With r²SCAN, we obtain for the hcp Ru (11-23)[1-100] symmetrical tilt grain boundary containing Cl (on Ru sites, solute coverage 3.63 atoms/nm²) (remark: the solute changed the boundary's structure) a minimum Cl-Ru distance of 2.29 Å, a QTAIM (Bader) atomic charge of the Cl solute of -0.53 e and a solute-induced expansion normal to the boundary (relative to the clean boundary) of 0.02 Å.